clean W(110), one impact of a neutral 15 eV Ar atom, incident along the normal, aimed at a point 0.1 Å from the middle of the widest gap between the top atoms, on a line that passes 1.57 Å from W at the top and 1.73 Å from W at the top, slab at 0 K by r²SCAN molecular dynamics (remark: not checked against measurements; one trajectory, not a mean) => number of the slab's bonds left broken 0.00
fluorinated monoclinic HfO2(-111), with 18.3 F per nm², one impact of a neutral 25 eV Ar atom, incident along the normal, aimed at a point 0.1 Å from the highest Hf atom, on a line that passes 0.54 Å from F 1.8 Å above the top and 0.10 Å from Hf at the top, slab at 0 K by r²SCAN molecular dynamics (remark: not checked against measurements; one trajectory, not a mean) => number of the slab's bonds left broken (between the atoms that remain, after relaxing) 7, number of new bonds in the slab (between the atoms that remain, after relaxing) 5
bare Si(100), with buckled dimers (p(2×2)), one impact of a neutral 15 eV Ar atom, incident along the normal, aimed at a point 0.1 Å from the highest Si atom, on a line that passes 0.10 Å from Si at the top and 1.82 Å from Si 1.4 Å below the top, slab at 0 K by r²SCAN molecular dynamics (remark: not checked against measurements; one trajectory, not a mean) => number of the slab's bonds left broken (between the atoms that remain, after relaxing) 1, number of new bonds in the slab (between the atoms that remain, after relaxing) 4